1. Hg2 O4 S1 in P2/c: r2SCAN+D4 static dielectric constant 11.6
2. F1 N1 Th1 in P-3m1: r2SCAN+D4 static dielectric constant 17.0
3. Li1 N1 Sr1 in Pnma: r²SCAN static dielectric constant 13.1
4. P2 S6 Sn1 in C2: r2SCAN+rVV10 static dielectric constant 7.9
5. Ba1 O3 Sb1 in R-3: r²SCAN static dielectric constant 50.0
6. Cs2NaBiCl6 in P-3m1: r2SCAN+rVV10 static dielectric constant 9.4
7. ordered Hg<sub>0.5</sub>Cd<sub>0.5</sub>S in R-3m: r2SCAN+rVV10 static dielectric constant 9.7
8. I1 La1 O4 in Pc: r2SCAN+D4 static dielectric constant 23.6
9. K2MoSe4 in Pnma: r2SCAN+rVV10 static dielectric constant 9.4
10. P4 Pd1 Si5 in I-4: r2SCAN+rVV10 static dielectric constant 17.9
11. Mg2 N4 Si1 Th1 in I-42m: r²SCAN static dielectric constant 28.2
12. Al1 Co1 La2 O6 in R-3: r2SCAN+U static dielectric constant 24.0
13. wurtz-stannite Cu<sub>2</sub>CdSiS<sub>4</sub>: r2SCAN+rVV10 static dielectric constant 9.1
14. Cl4 K1 Rb2 Tl1 in R-3m: r2SCAN+rVV10 static dielectric constant 11.0
15. Cl6 Cs2 Li1 Y1 in P-3m1: r2SCAN+rVV10 static dielectric constant 7.5
16. AgYS2 in R-3m: r²SCAN static dielectric constant 25.2